Calculated properties

Task: estimate the r2SCAN+rVV10 result for a gain peak (mostly the rock of CH3 bonded to C) in the infrared difference spectrum (after less before, reacting groups only, field normal to the surface, 20 cm-1 line width) of the step O-H* + Hf(NEtMe)4 → O-Hf(NEtMe)3* + HNEtMe on amorphous SiO2 surface carrying 4.1 × 10¹⁴ OH/cm² (slab model with a cell area of 1.5 nm²) (remark: not checked against measurements; one small patch, and a learned potential made the glass; the product may have lower forms).
Answer: integrated absorption intensity A gained per cell, as for one IR line of equal height 20 km/mol

Q: What does r2SCAN+rVV10 give for a gain peak (mostly the Si-H stretch of SiH bonded to Ge and two Si) in the infrared difference spectrum (after less before, reacting groups only, field normal to the surface, 20 cm-1 line width) of the step GeH3* → GeH* + H2(g) (at two bonded surface atoms (Ge-GeH3 and Ge-H)) on otherwise H-covered Si(110) (1.3 nm² cell) (remark: not checked against measurements; this method's intensities are noisy on Si and Ge, and weak ones by twofold or more; the product may have lower forms)?
A: The integrated absorption intensity A gained per cell, as for one IR line of equal height is 4.5 km/mol.